Calculations on the (100) surface of NpPd2Ge2 (I4/mmm) (6.2 Å film) with r2SCAN yield a work function of 4.06 eV. Calculations on intermetallic Ta2Nb5(110) surface (No. 139) (9.3 Å film) with r2SCAN yield a work function of 4.68 eV. Calculations on a (0001) film of Ni2Sn3 (about 12 Å thick, with Al for the outermost Sn) with HSE12s yield a work function of 4.32 eV. With r2SCAN, we obtain for intermetallic FeCo5Pd(11-20) surface (No. 160) (5.1 Å film) a work function of 4.40 eV. With HSE06, we obtain for the (10-11) surface of Ir2PdSn4 (R-3m) (10.8 Å film) a work function of 4.32 eV. Calculations on intermetallic V2MoAu(110) surface (No. 123) (4.4 Å film) with HSE06 yield a work function of 4.36 eV. With vdW-DF3-opt2, we obtain for an ultrathin sheet of GeSeTe (No. 12) (2 layers) a work function of 4.91 eV. With LDA, we obtain for a (010)-oriented surface of NbPtSi (niobium platinum silicide) (No. 62) (3.8 Å film) a work function of 4.61 eV. Calculations on the (11-20) surface of Mg4Au3Cu (R-3m) (11.4 Å film) with HSE06 yield a work function of 4.01 eV. With r2SCAN, we obtain for a (100)-oriented surface of HfPdCuSi2 (hafnium palladium copper silicide) (No. 119) (7.5 Å film) a work function of 4.31 eV. Calculations on a (100)-oriented surface of AuSn5Sb4 (gold tin antimonide) (No. 139) (8.5 Å film) with r2SCAN yield a work function of 4.77 eV. With r2SCAN, we obtain for the (100) surface of Zr2Co2Sn (Cmmm) (7.8 Å film) a work function of 3.91 eV. Calculations on the (100) surface of RhPd5 (Cmmm) (7.7 Å film) with SG4 yield a work function of 5.03 eV. With HSE06, we obtain for a (101) film of BaMg (about 12 Å thick, with Ca for the outermost Ba) a work function of 2.95 eV. Calculations on a (0001)-oriented film of barium (about 14 Å thick) with MS-PBEl yield a work function of 2.27 eV. With r2SCAN, we obtain for a (010)-oriented film of intermetallic Ta5Sn (about 14 Å thick ({110} on the underlying cubic axes), with V for the outermost Ta) (remark: doubtful) a work function of 4.11 eV. Calculations on the (001) surface of YZrGe (I4/mmm) (7.9 Å film) with r2SCAN yield a work function of 2.73 eV. Calculations on a (010)-oriented film of NiV2Se4 (nickel vanadium selenide) (about 8 Å thick, with Te for the outermost Se) with PBEsol yield a work function of 4.84 eV. With PBEsol, we obtain for the (11-20) surface of La6Co2Pd (P-31m) (13.9 Å film) a work function of 2.71 eV. Calculations on intermetallic Au8Al(100) surface (No. 12) (8.8 Å film) with HSE06 (remark: doubtful) yield a work function of 4.94 eV. With LDA, we obtain for a (010)-oriented surface of Ni3AgSn2Sb (nickel silver tin antimonide) (No. 8) (8.2 Å film) a work function of 4.76 eV. Calculations on intermetallic NbNi2Zn3(101) surface (No. 123) (10.9 Å film) with r2SCAN-L yield a work function of 4.44 eV. Calculations on a (100)-oriented surface of YCo2AlC (yttrium cobalt aluminum carbide) (No. 63) (3.8 Å film) with r2SCAN+rVV10 yield a work function of 3.98 eV. Calculations on a (001)-oriented surface of NaMoF6 (sodium molybdenum fluoride) (No. 225) (8.3 Å film) with PBEsol yield a work function of 5.54 eV.